The reaction N-H* + InMe3 → N-InMe2* + CH4 (first ligand exchange) on GaN(101̄0) with NH₂ and H coadsorbed on all surface Ga and N sites, respectively (one per site) (slab area 0.99 nm² per cell) was studied in HSE06-D3(BJ)//r²SCAN+rVV10, where its lowest unoccupied eigenvalue of the final-state slab (E_vac = 0, any gas-phase product removed) equals -2.75 eV.
The etch step (*O)2SiF2 + HF(g) + HF(g) → (*O)SiF3 + *OH + HF(g) (HF breaking the Si-O back bond, with a second HF as the proton's relay; once the site has reacted with 1 HF) on amorphous SiO₂ slab carrying 4.1 F atoms per nm² of surface (at the Si atom initially bonded to two F (1.56, 1.57 Å) and two O (1.60, 1.60 Å), 1.60 Å bond cleaved, 1.45 nm² surface cell) was studied in HSE06-D3(BJ)//r²SCAN+rVV10 (remark: one edge is a state of the slab's back; one patch of a glass that a learned potential made; one site of one small amorphous model; the surface is metastable, as it has a lower form), where its lowest unoccupied eigenvalue of the reacted slab, referenced to the vacuum level, with no gas-phase products present equals -1.96 eV.
Within r²SCAN+rVV10, the reaction O-H* + InMe3 → O-InMe2* + CH4 (first ligand exchange) on β-Si₃N₄(0001) slab with 6.0 OH and 6.0 NH surface sites per nm² (slab area 1.50 nm² per cell) (remark: one edge is a state of the slab's back) is found to have a lowest unoccupied eigenvalue of the final-state slab (E_vac = 0, any gas-phase product removed) of -1.74 eV.
Within HSE06-D3(BJ)//r²SCAN+rVV10, the reaction Si-H* + B(OEt)3 → Si-B(OEt)2* + EtOH (ligand exchange on a hydrogen-ended surface) on H/Si(100)-(2×1) with one H at each end of every dimer (slab area 1.18 nm² per cell) (remark: its k-points omit Γ, so the gap may be too wide) is found to have a lowest unoccupied eigenvalue of the final-state slab (E_vac = 0, any gas-phase product removed) of -2.85 eV.
The etch step (*GeH)(*Si)2Si(OH) + H2O(g) + H2O(g) → (*GeH)(*Si)Si(OH)2 + *SiH + H2O(g) (H2O breaking the Si-Si back bond, with a second H2O as the proton's relay) on (OH + H)/Si₀.₅Ge₀.₅(100) (one Si–OH and one Ge–H per dimer, alternate sides of the row) (attack on the 2.36 Å bond of Si, initial distances to O, Si, Si and Ge of 1.66, 2.35, 2.36 and 2.47 Å respectively, 1.22 nm² slab cell) was studied in HSE06-D3(BJ)//r²SCAN+rVV10 (remark: its k-points omit Γ, so the gap may be too wide; one random arrangement of the alloy), where its lowest unoccupied eigenvalue of the reacted slab, referenced to the vacuum level, with no gas-phase products present equals -2.96 eV.
Within HSE06-D3(BJ)//r²SCAN+rVV10, the reaction O-H* + (O)2Ti(OiPr)2* → (O)3Ti(OiPr)* + iPrOH (later ligand exchange; following O-H* + Ti(OiPr)4 → O-Ti(OiPr)3* + iPrOH and then O-H* + O-Ti(OiPr)3* → (O)2Ti(OiPr)2* + iPrOH; the grafted Ti is bonded to two O and one OH of the surface) on hydroxylated α-Al₂O₃ (0001) with a bridging OH density of 15.3 nm⁻² (slab area 1.37 nm² per cell) is found to have a lowest unoccupied eigenvalue of the final-state slab (E_vac = 0, any gas-phase product removed) of -0.75 eV.
Within r²SCAN+rVV10, the etch step (*Ge)3GeH + N2O(g) → (*Ge)2GeH-O-*Ge + N2(g) (N2O inserting O into the Ge-Ge back bond) on H/Ge(111) at a coverage of one H on every top-layer Ge atom (supercell cross-section 1.25 nm²) (remark: its k-points omit Γ, so the gap may be too wide) is found to have a lowest unoccupied eigenvalue of the reacted slab, referenced to the vacuum level, with no gas-phase products present of -3.30 eV.
Within HSE06-D3(BJ)//r²SCAN+rVV10, the reaction B(C2H5)3(g) + NH2* → NH(B(C2H5)2)* + C2H6(g) (exchange with a surface group; the two bonds swap partners) at a surface Al atom on AlN(0001) otherwise covered with H (H on three top atoms in four, a neighbouring Al bears H, 1.00 nm² cell) (remark: its k-points omit Γ, so the gap may be too wide; the surface rearranged as it relaxed) is found to have a lowest unoccupied eigenvalue of the final-state slab (E_vac = 0, any gas-phase product removed) of -2.90 eV.
The reaction O-H* + O-WF5* → (O)2WF4* + HF (later ligand exchange; following O-H* + WF6 → O-WF5* + HF; the grafted W is bonded to two O of the surface) on hydroxylated monoclinic-phase HfO₂(1̄11) at 2.3 terminal plus 2.3 bridging OH per nm² (slab area 1.31 nm² per cell) was studied in HSE06-D3(BJ)//r²SCAN+rVV10, where its lowest unoccupied eigenvalue of the final-state slab (E_vac = 0, any gas-phase product removed) equals -4.30 eV.